## Cu2InAlS2Se2 (space group C2)
r2SCAN+SOC results
remark: doubtful: it includes the strain energy of another functional's geometry
formation energy: -0.73 eV per atom

## CuAl2-type AgIn$_{2}$, gold on the indium site (AuIn), 1 in 16
MACE-MPA-0 (machine-learned potential) results
substitution energy: -0.05 eV

## GeS, neutral vacancy on the germanium sublattice (VGe) in a sheet, 32-atom cell, Ge-rich
r2SCAN+SOC results
remark: doubtful: it includes the strain energy of another functional's geometry
formation energy: 2.03 eV

## ZnIr$_{2}$Se$_{4}$ (space group I4$_{1}$/amd), phosphorus on the selenium site (PSe), 1 in 16
HSE results
calculated widest gap near the Fermi level: 1.297 eV
calculated gap between filled and empty levels: 0.000 eV

## NbMoSe$_{2}$Te$_{2}$ (space group P$\bar{6}$m2)
GGA-PBEsol results
density of states within about 0.4 eV of the Fermi level: 0.617 states/eV per atom

## Ti$_{2}$NbRh$_{3}$ (space group P4/mmm), neutral vacancy on the niobium sublattice (VNb), 24-atom cell
r2SCAN+SOC results
density of states within about 0.4 eV of the Fermi level: 0.836 states/eV per atom

## CaRuGa$_{2}$ (space group R$\bar{3}$m), silver on the ruthenium site (AgRu), 1 in 8
HSE results
density of states within about 0.4 eV of the Fermi level: 0.347 states/eV per atom

## RhAl$_{3}$ (space group P4$_{2}$/mnm), neutral vacancy on the rhodium sublattice (VRh), 32-atom cell, Rh-rich
MS0 results
remark: doubtful: it includes the strain energy of another functional's geometry
formation energy: 3.06 eV